DFT results

wurtzite gallium nitride (space group #186), Cd–Mg complex (Cd_Ga–Mg_Ga), charge 0, spin 1, about Cs symmetry, nucleus: Ga with 4 N at 1.92 to 1.94 Å, 1.92 Å from the atom with the most spin, mean of 2 alike by r²SCAN on HSE06 geometries (remark: the isotropic part lacks core polarization; in a test radical the isotropic part was over 25% off the all-electron value) → A_iso(⁶⁹Ga) -50.5 MHz, anisotropic part (A∥ − a_iso)/2 of the ⁶⁹Ga hyperfine interaction -0.66 MHz
beta-gallium oxide, Be–vacancy complex (Be_Ga–v_Ga), charge -1, spin 1/2, on the Ga site with 4 O at a mean 1.84 Å and the Ga site with 6 O at a mean 2.00 Å, about C1 symmetry, nucleus: Ga with 5 O at 1.87 to 1.99 Å, part of the defect, 3.3 Å from the atom with the most spin by DD-PBE0 on HSE06 geometries (remark: this charge is never the stable one; the ground state is unsure; the isotropic part lacks core polarization) → A_iso(⁶⁹Ga) -4.02 MHz, anisotropic part (A∥ − a_iso)/2 of the ⁶⁹Ga hyperfine interaction 0.36 MHz